With r²SCAN, we obtain for anatase TiO₂(100) surface [#141] (outermost layer TiO₂, subsurface TiO₂, from the bulk band edges) an ionisation energy of 7.52 eV. In the lab, TiO2 (anatase, I41/amd) shows an ionisation energy of 7.3 eV (valence band maximum relative to vacuum).
With r²SCAN, we obtain for Ag2 Ba1 F2 Se2 Sr1(100) surface [#99] (outermost layer BaAgSeF, subsurface SrAgSeF, from the bulk band edges) an ionisation energy of 3.91 eV.
Calculations on Ag1 Al1 Se1 Te1(11-1) surface [#9] (outermost layer Te, subsurface Al, from the bulk band edges) with r²SCAN+rVV10 yield an ionisation energy of 5.68 eV.
Calculations on C2 Mn1 O6 Sr1(0001) surface [#148] (outermost layer a half layer of Mn, subsurface CO₃, from the bulk band edges) with r²SCAN+U yield an ionisation energy of 4.67 eV.
Calculations on the (001) surface of Ca2CrSbO6 [P21/c] (ending in Ca2O2 over 2 O, from the bulk band edges) with HSE yield an ionisation energy of 4.66 eV.
With HSE, we obtain for tetragonal perovskite BaTiO₃(100) surface (outermost layer BaO, subsurface TiO₂, from the bulk band edges) an ionisation energy of 3.54 eV.
Calculations on orthorhombic BaNb₂O₆(001) surface [#20] (outermost layer 3 O, subsurface 2 Nb, from the bulk band edges) with HSE yield an ionisation energy of 7.76 eV.
With HSE, we obtain for Au3 Rb3 Sb2(01-12) surface [#166] (outermost layer a half layer of RbAu, subsurface Rb, from the bulk band edges) an ionisation energy of 2.92 eV.